Calculated properties

DD-RSH-CAM gives the Co(i) defect in HfZrO4 in P-1 (ordered phase of the alloy) (remark: a lower state may be missing; less sure for a partly filled d or f shell; a charge may not be stable; this method missed its lab check) a (1+/0) defect level above the top of the valence band of 5.71 eV, a (1+/0) defect level below the bottom of the conduction band of 0.82 eV, a (0/1-) defect level above the top of the valence band of 5.73 eV and a (0/1-) defect level below the bottom of the conduction band of 0.80 eV.
r2SCAN ΔSCF on r2SCAN+rVV10 geometries gives a surface Si atom (bonded to Si and 4 Ti, and to B of the adsorbate; 0.2 Å below the adsorbate-free surface's top heavy atom) beside intact adsorbed BMe3 on clean C54-TiSi2(001) (θ = 0.64 nm⁻²) (remark: its lab check passed, but had no case like this; the thin slab distorts; the surface is metastable, as it has a lower form; a bond of the surface opens) a Si 2p3/2 core-level binding energy (CLBE, Fermi-level reference, aligned to one measured peak) of 98.81 eV, a Si 2p3/2 core-level shift with respect to the substrate line of -0.17 eV, an initial-state part of BE(Si 2p3/2) − BE(substrate Si 2p3/2) of -0.12 eV and a final-state contribution to the Si 2p3/2 core-level shift relative to the substrate peak of -0.05 eV.
HSE06 on r2SCAN+rVV10 geometries gives layered hexagonal (held flat) AlN with Zn on 8.33% of the cation sites and Hf on 8.33% of the cation sites (clamped to the wurtzite phase's (0001) plane at -1% biaxial strain, one quasi-random Al40Zn4Hf4N48 cell) (remark: not checked against measurements) a highest occupied eigenvalue with the wurtzite film's set to zero (anion alignment) of 1.05 eV and a ΔEc (conduction-band edge minus that of the wurtzite film, anion-referenced) of 0.57 eV.
PBEsol ΔSCF on r2SCAN+rVV10 geometries predicts that an F atom (bonded to Ta; one of 2 alike) of intact adsorbed TaF5 on bare (0001) surface of α-Al2O3 (θ = 0.73 nm⁻²) (remark: not checked against measurements) has a F 1s core-level shift vs. the mean of the 5 F atoms bonded to Ta in gas-phase TaF5 of -3.20 eV.